With SevenNet-0 (machine-learned potential), we obtain for Si2P2O [Cmc21] a mean atomic volume of 19.1 Å³ per atom. With DFT (PBEsol), we obtain for Ag2NiSn [P4/nmm] an a of 4.155 Å and a unit cell dimension c of 7.481 Å. Calculations on Al(Si) (next to 6 Co and 3 Pd) in CoPdSi [P-62m, #189] (1 of 9 replaced) with DFT (PBEsol) yield an a of 5.922 Å, a unit cell dimension c of 3.653 Å, a mean dopant–neighbour distance over the 9 closest atoms of 2.411 Å and a ΔV_atom/V_atom of 0.786 %. With TPSS, we obtain for Ga substituting for Si (site 1 of 4) in Ti3IrSi4 [Pm] (12.5% Ga) (remark: doubtful: the average over energy may be far from the value at the Fermi level itself, and can even change the other way) an electronic DOS in a window of about ±0.4 eV centered on the Fermi energy of 0.525 states/eV per atom. With PET-OMat-S (machine-learned potential), we obtain for LaIr2As2 [P4/nmm] a mean atomic volume of 19.0 Å³ per atom. With rigid-ion Morse (force field), we obtain for MgZnSn2O6 [R3, #146] a mean atomic volume of 11.3 Å³ per atom. With r2SCAN meta-GGA, we obtain for an atomically thin sheet of ordered WSe1.5Te0.5 [Pmn2_1, #31] (2-layer-thick film) a hole effective mass (harmonic mean over directions) of 0.469 m_0. Calculations on the (11-20) face of CaHfNP [R3m, #160] (7.0 Å slab) with rev-vdW-DF2 yield an E_vac − E_CBM of 3.17 eV. Calculations on the (010) face of CaAg [Cmcm, #63] (17.1 Å slab) with DFT (PBE) yield a vacuum work function of 2.70 eV. With DFT (PBE), we obtain for the (10-10) face of hcp Ru (11.8 Å slab) a vacuum work function of 4.79 eV. Measurements on the (10-10) surface of Ru (P63/mmc) find a work function of 4.6 eV (single crystal, (10-10) face, recommended from several methods). With rev-vdW-DF2, we obtain for P substituting for Si (next to 4 Si) in Si3C [P-4m2] (under +1.2% of biaxial strain in the (001) plane, 1 in 24) an electronic DOS in a window of about ±0.4 eV centered on the Fermi energy of 0.095 states/eV per atom. Calculations on Al3GaAs2Sb2 [P3m1] with DFT-LDA yield a ΔE_f of -0.27 eV atom⁻¹. With PBE0@PBE, we obtain for an atomically thin sheet of BiSbTe3 [R3m, #160] (2-layer-thick film) a calculated direct gap E_g,dir of 1.172 eV. With r²SCAN+D3(BJ), we obtain for the (11-20) face of ordered In0.4Ga0.6As [R3m, #160] (4.1 Å slab) an ionization energy of 5.41 eV. With DFT (PBE), we obtain for an atomically thin sheet of Hf2TeSeS2 (remark: doubtful: it includes the strain energy of another functional's geometry) an enthalpy of mixing from the two-dimensional end members HfSeS and HfTeS of the same structure type of 0.845 meV/atom. With r²SCAN+D3(BJ), we obtain for an atomically thin sheet of delta-GaSe (1-layer slab) an energy of cleavage of 0.26 J/m2. Calculations on Ge2SnSiO8 [Pmmm, #47] with DFT (PBE) yield a hole effective mass (harmonic mean over directions) of 1.492 m_0. Calculations on neutral V(Au) in Na4MgAu [I422, #97] (24-site supercell) with DFT (PBE) yield an electronic DOS in a window of about ±0.4 eV centered on the Fermi energy of 0.397 states/eV per atom. Calculations on Zr(Ti) in TiW2 [P-3m1, #164] (1 of 9 replaced) with PET-OMAD-S (machine-learned potential) yield a substitution energy E_sub of 0.72 eV. Calculations on Zn(Mn) in Ti2MnOs [Fm-3m, #225] (1 of 8 replaced) with DFT (PBE) yield an electronic DOS in a window of about ±0.4 eV centered on the Fermi energy of 0.676 states/eV per atom, a spin polarization near the Fermi level of -22.13 % and a max. atomic spin moment m_s of 0.481 μB. With PET-OMAD-S (machine-learned potential), we obtain for zincblende Si0.5Ge0.5 [F-43m, #216] a Voigt–Reuss–Hill shear modulus of 46.46 GPa, a VRH Young's modulus of 116.0 GPa, a ΔE_mix vs. Fd-3m Si and Fd-3m Ge of 11.05 meV/atom, a Poisson's ratio (Voigt–Reuss–Hill average) of 0.248, a polycrystalline longitudinal sound velocity of 5.928 km s⁻¹ and a speed of sound (shear waves, polycrystal) of 3.432 km s⁻¹. Calculations on ZrTi4N5 [R-3m] with DFT (PBEsol) yield a ΔE_f of -1.89 eV atom⁻¹. With PET-OMAD-S (machine-learned potential), we obtain for the (010) face of MgAgN [Pnma, #62] (3.6 Å slab) (remark: doubtful) a surface energy per unit area of 0.81 J/m2. With HSE06 hybrid DFT, we obtain for a sheet of AlBN2 an E_vac − E_CBM of 1.66 eV. With rVV10, we obtain for ScSnGeSbSe5 [P3m1, #156] a density of 5.296 g/cm3, an avg. NN distance r_NN of 2.818 Å, an a of 4.074 Å, a unit cell dimension c of 16.43 Å, an average distance between Ge and its 6 nearest neighbours of 2.887 Å and an average distance between Sn and its 6 nearest neighbours of 3.014 Å. Calculations on the (0001) face of beta-Si3N4 [P6_3/m, #176] (7.3 Å slab) with non-SCC DFTB (tight binding) yield a surface energy per unit area of 1.63 J/m2. Experimentally, Si3N4 (phase not stated) has a mean surface energy of 1.8 J/m² (clean powder surface). With DFT-LDA, we obtain for an atomically thin sheet of Ge2Bi3SbTe8 [Pm, #6] (1-layer slab) a calculated direct gap E_g,dir of 0.990 eV. With DFT (PBEsol), we obtain for N(O) in rocksalt MgO (1 of 16 replaced) an a of 4.223 Å, a mean dopant–neighbour distance over the 6 closest atoms of 2.127 Å and a ΔV_atom/V_atom of 0.972 %. With r²SCAN+rVV10, we obtain for HfZrCl8 [P2] (remark: doubtful: it includes the strain energy of another functional's geometry) a ΔE_f of -2.16 eV atom⁻¹. Calculations on HfWO4 [Pmmm, #47] with MACE-MPA-0 (machine-learned potential) yield a mean atomic volume of 12.7 Å³ per atom. With rev-vdW-DF2, we obtain for a neutral I vacancy (site 2 of 2) in TaCl2I2 [Immm] (30-atom cell) a total spin magnetic moment of the cell of 1 μB and a max. atomic spin moment m_s of 0.217 μB. With DFT (PBE), we obtain for a neutral In vacancy (next to 1 In, 1 S and 2 Te) in a sheet of In4TeSeS2 (32-atom cell) a height difference Δz between the highest and lowest atoms of 5.689 Å, a mean outward NN displacement Δr around the defect of -0.492 Å and a largest displacement magnitude among host-lattice atoms of 1.385 Å.